Task: estimate the PET-MAD-S 1.6 (machine-learned potential) result for monoclinic Ge$_{2}$TeS$_{2}$ (Cc, no. 9).
Answer: energy of formation -0.17 eV per atom

Q: What does PET-MAD-S 1.6+D3(BJ) (machine-learned potential) give for rhombohedral Cd$_{4}$ZnSe$_{2}$Te$_{3}$ (R3m, no. 160)?
A: The shear modulus (Hill average) is 15.24 GPa, the Young's modulus (Hill average) is 41.05 GPa, the elastic constant C11 is 69.09 GPa, the elastic constant C12 is 32.91 GPa, the elastic constant C13 is 30.11 GPa and the elastic constant C33 is 78.45 GPa.

Q: What does r²SCAN give for orthorhombic AuCu (Pmmn, no. 59)?
A: The density of states within about 0.2 eV of the Fermi level is 0.260 states/eV per atom, the mean Fermi velocity is 10.51 10⁵ m/s, the shear modulus (Hill average) is 28.75 GPa, the Young's modulus (Hill average) is 81.05 GPa, the Poisson's ratio (Hill average) is 0.410 and the longitudinal speed of sound in a polycrystal is 3.571 km/s.
In the lab, AuCu (fcc, Fm-3m) shows a Young's modulus of 102.97 GPa (polycrystal).

Q: What does Tersoff (force field) give for 27R-SiC (R3m, no. 160) (+1% uniaxial strain along [0001])?
A: The energy relative to the unstrained cell is 1.692 meV/atom and the uniaxial stress, positive in tension is 5.215 GPa.

Q: What does PBEsol give for tetragonal SrTe$_{3}$ (P4/mbm, no. 127)?
A: The energy of formation is -0.81 eV per atom.

Task: estimate the PBEsol result for TaZr3C4 (Pm-3m).
Answer: resistivity at 300 K 18.0 μΩ cm

Q: What does PBEsol give for tetragonal VAu (P4/nmm, no. 129) (at 8 GPa)?
A: The lowest optical phonon at the zone centre (negative if imaginary) is 107.5 cm⁻¹.

Q: What does AM05 give for tetragonal BeAu$_{2}$ (I4/mmm, no. 139)?
A: The energy of formation is -0.18 eV per atom.

Task: estimate the MACE-MPA-0 (machine-learned potential) result for trigonal In$_{2}$Au$_{2}$Sn (P$\bar{3}$m1, no. 164).
Answer: shear modulus (Hill average) 6.85 GPa, Young's modulus (Hill average) 19.58 GPa, elastic constant C11 60.35 GPa, elastic constant C12 42.58 GPa, elastic constant C13 40.34 GPa and elastic constant C33 48.55 GPa

Q: What does HISS give for Heusler YAu$_{2}$In?
A: The density of states within about 0.2 eV of the Fermi level is 0.332 states/eV per atom.

Task: estimate the r²SCAN result for antiperovskite Ti$_{3}$AlC.
Answer: energy of formation -0.69 eV per atom

Task: estimate the PET-OMAD-S+D3(BJ) (machine-learned potential) result for monoclinic BiSb$_{3}$S$_{4}$Te$_{2}$ (Cm, no. 8) (remark: doubtful: the cell and its end members may not have kept one structure).
Answer: energy of mixing from Bi2S2Te and Sb2S2Te in the R3m structure -7.057 meV/atom

Q: What does HSE06 give for rhombohedral Ta$_{2}$W$_{3}$Mo$_{2}$ (R$\bar{3}$m, no. 166)?
A: The density of states within about 0.2 eV of the Fermi level is 0.308 states/eV per atom.

Task: estimate the PBEsol result for orthorhombic Ga$_{5}$P$_{4}$Sb (Imm2, no. 44) (+1% biaxial strain in the (100) plane, other dimensions held).
Answer: energy relative to the unstrained cell 2.485 meV/atom and mean in-plane stress, positive in tension 1.807 GPa

Task: estimate the r²SCAN result for CuAgZnTiS4 (I-4).
Answer: lowest optical phonon at the zone centre (negative if imaginary) 58.58 cm⁻¹

Task: estimate the PBEsol result for tetragonal BeCN$_{2}$ (I$\bar{4}$2d, no. 122) (at 12 GPa).
Answer: volume 8.3 Å³ per atom